{"compound": "(001)-oriented monoclinic HfO2 with an aminated surface of 3.8 NH2 bridges and 3.8 OH bridges per nm²", "system": "reaction O-H* + SiMe3(NMe2) → O-SiMe3* + HNMe2 (SiMe3(NMe2) = (dimethylamino)trimethylsilane), at a gas pressure of 10 Pa, in a 1.06 nm² simulation cell", "method": "transition-state theory on rev-vdW-DF2//r2SCAN+rVV10", "remark": "this method missed its lab check on sticking probabilities; an approximate top, which may be no true saddle; the slab has a lower form; with estimated vibrations", "log10 of the net rate per site in s⁻¹, ignoring competing reactions (150 °C)": -20.2}